We ran PW91 on a sheet of NiPtO4 (+4% biaxial strain in its plane) and found that its computed band gap is 0.55 eV.
We ran PBEsol on Co₂InZr₂ in P4/mbm and found that its formation energy is -0.40 eV per atom.